First-principles data

- Ta₅N₆ (space group No. 193), beryllium on the tantalum site (BeTa), most favorable crystallographically distinct site: RPBE on r²SCAN geometries (remark: not checked against measurements) solution energy of Be relative to bulk Be and bulk Ta -0.10 eV
- gas-phase oxidative addition NbCp(CO)3 + CH4 → NbH(CH3)Cp(CO)3: ωB97X-D3(BJ) q_Hirshfeld(Nb) in the product 0.37 e
- amorphous oxide with a metal composition of In:Ga:Zn = 1:2:1, O atom (bonded to 1 In, 1 Ga and 1 Zn; 3.09 Å from the defect) at an O vacancy with one H 2.4 Å away (charge -1; as H on metal; the missing O was bonded to 3 Ga; the metals nearest to the vacant site are Ga at 1.4 Å, Zn at 2.0 Å, Ga at 2.3 Å, Zn at 3.0 Å and Ga at 3.2 Å): r²SCAN (remark: such values missed their lab check; a learned potential made the glass; metals trap two of the electrons, and in HSE06 such forms are almost never as stable as charge +1) nuclear quadrupole coupling constant C_Q of ¹⁷O 4.47 MHz, asymmetry parameter of the nuclear quadrupole interaction 0.71
- 4H-carborundum, tantalum on the silicon site (TaSi), 4H polytype, charge 0, spin 1/2, on the quasi-cubic site of Si, about C1 symmetry, nucleus: Si with 4 C at 1.87 to 1.90 Å, 3.21 Å from the atom with the most spin: HSE06 (remark: not fully relaxed; the isotropic part lacks core polarization) ²⁹Si A-tensor principal component of least magnitude -63.2 MHz, ²⁹Si principal hyperfine coupling constant (intermediate in magnitude) -63.8 MHz, silicon-29 hyperfine interaction along the principal axis of strongest coupling -71.7 MHz
- wurtzite gallium mononitride (space group No. 186), lithium–sulfur complex (LiGa–SN), charge 0, spin 1/2, about Cs symmetry, nucleus: Li with 3 N at 1.91 to 2.23 Å and 1 S at 2.25 Å, part of the defect, 2.23 Å from the atom with the most spin: HSE06 ⁷Li A-tensor eigenvalue with the smallest absolute value -2.02 MHz, intermediate-magnitude principal value of the ⁷Li hyperfine tensor -2.19 MHz, largest-magnitude principal component of the ⁷Li HFC tensor 7.87 MHz
- Ba-substituted perovskite SrTiO₃ (4 Ba on Sr sites per 8 formula units), one quasi-random cell, (110) film at 0% biaxial strain, space group Cc, pseudocubic axes a ≤ b, single domain at 0 K and fixed strain: LDA (remark: the same calculation in r2SCAN+rVV10 missed its lab check; for one orientation of the dopants; seems to include a switch that may be irreversible; the cell is polar, so this may be a frozen ferroelectric's response; r2SCAN+rVV10 missed a lab check of how strain shifts anatase's soft mode; omits the quantum motion that keeps real SrTiO3 non-polar) change in out-of-plane polarization from 0 to 1 MV/cm, for the softer sign of the field 42.22 μC/cm2, out-of-plane energy storage density at 1 MV/cm (softer polarity) 4.20 J/cm³
- hafnium(III) nitride (HfN) (space group No. 225), substrate-free layer, 1.35 nm thick, parallel to the (100) plane, 6-layer slab at 300 K, current in the [001] direction: PBEsol + non-self-consistent spin-orbit coupling on rescaled r²SCAN geometries (remark: not checked against measurements) ballistic Landauer conductance per width 14.3 G₀/nm, conductance per unit cross-section in the ballistic limit 0.824 ×10¹⁵ S/m², ballistic conductance per area normalized to the bulk value 0.786, σ/σ_bulk in the constant relaxation time approximation with τ = τ_bulk 0.729
- θ-CuAl₂(001) (Al-terminated)/α-quartz SiO₂(0001) (O-terminated) CSL interface with Ta in place of Cu, minimum-energy site, areal solute density 1/1.08 nm⁻², commensurate 3:5 surface cells, θ = 15°, ε(SiO₂) = 3.5%, -0.4%: r²SCAN (remark: an idealized interface, with no sites tried inside the SiO2; the partner has distorted) closest Ta-Al separation at the solute atom 2.65 Å, closest Ta-Cu separation at the solute atom 2.77 Å, closest Ta-O separation at the solute atom 3.45 Å, atomic volume of the Ta solute (Voronoi) 17.9 Å^3
- clean Si(001)-(2×1) surface, band of the rock of GeH2 bonded to two Ge (mixed with the wag of H bonded to Ge and Si; one mode per cell) at the reacting site after the step Ge2H6(g) → Ge2H5* + H* (at the two atoms of one dimer (bare Ge and bare Ge)), slab model with a cell area of 2.4 nm²: rev-vdW-DF2 (remark: the product may have lower forms) wave number (harmonic) 321 1/cm
- interstitial B at the Σ9 (221)[1-10] symmetric tilt grain boundary in fluorite CoSi2, segregant areal density 0.79 nm^-2: PBEsol + Landauer transport (remark: the same calculation in r2SCAN missed its lab check on pure metals' clean boundaries; the solute hardly binds there; the solute's site lies off the boundary plane; may not be converged) added area-specific resistance vs. the undoped boundary 0.050 fΩ m², areal resistance 1.95 fΩ m²
- amorphous Ga-Zn-O with Ga:Zn = 2:1, random O atom, in the absence of defects: r²SCAN with a full core hole (remark: such values missed their lab check; a learned potential made the glass) mean O K-edge absorption onset over 64 sites (cross-section threshold 0.25 Mb, 1 eV broadening, calibrated to the measured ZnO peak) 532.70 eV, lowest O K-edge XAS onset energy among 64 sites (at a cross section of 0.25 Mb, broadened by 1 eV, aligned to the experimental ZnO peak) 531.85 eV, O K-edge XANES onset energy (maximum across 64 sites, 0.25 Mb cross-section criterion, 1 eV broadening, energy scale aligned with the measured ZnO peak) 533.47 eV, 1σ scatter of the O K-edge XAS onset over 64 sites 0.38 eV, mean E_onset at the O K edge (30 sites bonded to 2 Ga + 1 Zn, threshold 0.25 Mb, broadening 1 eV, calibrated to expt. ZnO peak) 532.67 eV, mean E_onset at the O K edge (4 sites bonded to 2 Ga + 2 Zn, threshold 0.25 Mb, broadening 1 eV, calibrated to expt. ZnO peak) 532.86 eV
- the reaction MoOCl4* → MoCl4* + O* on Si-terminated Mo3Si(110) precovered with 17.7 Mo per nm², 1.35 nm² cell: harmonic transition-state theory on r²SCAN+rVV10//rev-vdW-DF2 (remark: the same calculation in rev-vdW-DF2 missed its lab check on clean surfaces' barriers; an adsorbed state may be short-lived; it may split as it lands; the saddle has no imaginary mode on a rigid slab; may be too fast, as any rise to the separated fragments isn't counted; a reactant or product has no intact minimum) log10(kf/s⁻¹) at 200 °C 10.2, log10(kf/s⁻¹) at 300 °C 10.6, log10(kf/s⁻¹) at 400 °C 10.9
- adsorbate-free Ti(0001) surface, ordered monolayer of the amine C10H6F17N (R-NH2 → RNH2*, R = 1H,1H,2H,2H-perfluorodecyl), 2.69 molecules/nm², 1 per cell: r²SCAN+rVV10 on rev-vdW-DF2 geometries (remark: not checked against measurements; r2SCAN+rVV10's magnetism here may be an artefact) substrate work function before coating 4.62 eV
- hydroxylated α-Al2O3(1-102), with 4.1 terminal OH and 4.1 bridging OH per nm², surface Al atom (bonded to 6 O; 1.6 Å below the adsorbate-free surface's top heavy atom) beside reacted HF (split into F (on Al) and H (on O)), coverage 0.82 per nm²: HSE06 ΔSCF on r²SCAN+rVV10 geometries (remark: its lab check passed, but had no case like this; other products may be lower) Al 2p3/2 chemical shift referenced to the substrate's own Al 2p3/2 line 0.27 eV
- a-InGaZnO₄ surface at a coverage of 6.9 OH/nm², band of the bend of CH bonded to two C and O (mixed with the umbrella of CH3 bonded to C; 2 modes per cell) at the reacting site after the step O-AlMe(OiPr)* + H2O → O-Al(OH)(OiPr)* + CH4 (earlier: AlMe2(OiPr) monomer binds at O-H and loses Me as CH4), slab model with a cell area of 1.2 nm²: PBEsol (remark: not checked against measurements; one small patch, and a learned potential made the glass; the product may have lower forms; rough, from few k-points) integrated IR absorption intensity per cell, summed over both in-plane polarisations 4.5 km/mol
- boron monoarsenide (BAs) (space group No. 216), under (001)[100] shear, all other stress components relaxed: r²SCAN change in volume when sheared to 1.4% strain 0.0 %, change in volume when sheared to 3.5% strain 0.1 %, change in volume when sheared to 7% strain 0.3 %, change in volume when sheared to 10.5% strain 0.6 %, change in volume when sheared to 14% strain 1.2 %, change in volume when sheared to 17.5% strain 1.6 %
- protonolysis channel of the gas-phase ReF₆ + (CH₃)₃CNH₂ reaction leading to Re((CH₃)₃CNH)F₅ + HF: ωB97X-D3(BJ) ΔSr(T = 298 K, P = 1 bar) -26.8 J/(mol K), vibrational zero-point term in ΔrH -3.7 kJ/mol
- amorphous oxide with a metal composition of In:Ga:Zn = 3:2:1, Ga atom (bonded to 4 O; 3.05 Å from the defect) at an O vacancy (charge +2; the missing O was bonded to 3 In; nearest metals In at 2.0 Å, In at 2.3 Å, In at 2.4 Å, Ga at 3.1 Å and Ga at 3.4 Å): r²SCAN (remark: such values missed their lab check; a learned potential made the glass) ⁷¹Ga quadrupolar coupling constant C_Q -11.6 MHz, asymmetry parameter of the nuclear quadrupole interaction 0.75
- gas-phase dissociation MgCl(OSiMe3) → Mg(OSiMe3) + Cl: CCSD(T)//ωB97X-D3(BJ) (remark: not checked against measurements) bond cleavage energy at 0 K 4.79 eV
- monoclinic hafnium(IV) oxide (space group No. 14), barium–fluorine complex (BaHf–FO), 3-coordinate O site, mean O–Hf bond length 2.08 Å, spin-only moments 1 μB (charge 0) and 0 μB (charge -1): r²SCAN (remark: one charge is never the lowest (negative U); such barriers missed their lab check, and real ones can be far lower) classical electron trapping barrier from configuration-coordinate potential energy curves, defect charge 0 before capture 0.93 eV
- amorphous HfO2 on monolayer WS2, O atom (bonded to 2 Hf at 1.94 to 1.99 Å with an angle of 107°; 2.5 Å from the defect's centre; 1.1 Å into the amorphous HfO2 from the interface) at an O vacancy (charge 0; 3.2 Å into the amorphous HfO2 from the interface) in a stack: PBEsol ΔSCF on HSE06+D3(BJ) geometries (remark: atoms' shifts narrowly missed their lab check; one small model of the interface) O 1s binding energy shift with respect to the same atom without the defect 0.02 eV, initial-state contribution to the O 1s core-level shift relative to the same atom without the defect 0.15 eV, screening part of the defect-induced O 1s core-level shift (same atom, with vs. without the defect) -0.13 eV
- vanadium disilicide (VSi₂) (space group No. 180), Pᵢ diffusion, migration through the Si site with P kicking out its occupant, in the [001] direction of maximum diffusivity: RPBE + harmonic transition-state theory on rescaled r²SCAN geometries and vibrations (remark: not checked against measurements; one saddle of the network is mostly a move of host atoms, with an assumed prefactor; a lower path may have been missed; most of the impurity would be trapped at vacancies, so a measured diffusivity would be lower) log10 of the diffusion coefficient in m²/s at 100 °C -22.6, log10 of the diffusion coefficient in m²/s at 400 °C -15.1, log10 of the diffusion coefficient in m²/s at 800 °C -11.8, Arrhenius activation energy Ea of diffusion at 400 °C 1.23 eV, log₁₀ of the diffusivity prefactor in m²/s at 400 °C -6.0
- As vacancy near the Al₂O₃/cation-terminated In₀.₅Ga₀.₅As(001) interface, site 4.9 Å inside In₀.₅Ga₀.₅As from interface 1, where the upper (001) face of In₀.₅Ga₀.₅As, terminated by cations, meets Al₂O₃, with 2 Ga and 2 In nearest neighbours: r²SCAN (remark: one site in one model; includes a wider rearrangement of the stack; not converged with the cell's size; the same calculation in HSE06 missed its lab check) effective correlation energy U_eff at charge state +2 -0.48 eV, effective correlation energy U_eff at charge state +1 1.27 eV, effective correlation energy U_eff at charge state 0 -0.09 eV, effective correlation energy U_eff at charge state -1 0.42 eV
- step Ti(CH₂)(CH₃)* → Ti(CH₃)* + CH₂* on the (131) surface of C54-TiSi₂ (a < b < c) with Si/Ti termination: harmonic transition-state theory on RPBE//rev-vdW-DF2 (remark: the saddle has no imaginary mode on a rigid slab) log10(kf/s⁻¹) at 200 °C 4.5, log10(kf/s⁻¹) at 300 °C 5.8, log10(kf/s⁻¹) at 400 °C 6.7, log10 of the reverse reaction rate per site in s⁻¹ at unit coverages and 300 °C 10.1